| Compound | Space group | Theory | Bulk modulus B0 [GPa] |
|---|---|---|---|
| Ga3AlP3N | R3m | DFT (PBEsol) | 98 |
| W3Zn2CdAl6 | Fmmm, #69 | PET-OMat-S (machine-learned potential) | 142 |
| Au2In5Sn3 | P1, #1 | PET-OMat-S (machine-learned potential) | 45 |
| Y4LiZn | P4/mmm, #123 | hybrid DFT (HSE06) | 42 |